Crystal  Case  Theory  Shortest Ge–O separation, defect charge +1 [Å]  off-center displacement of Ge (charge state +1) [Å]
rhombohedral perovskite LaAlO3  germanium on the aluminum site  r²SCAN  1.89  0.00